First-principles data

SnBiBr (P3m1) | DFT (LDA) | volume per atom 28.6 Å³ per atom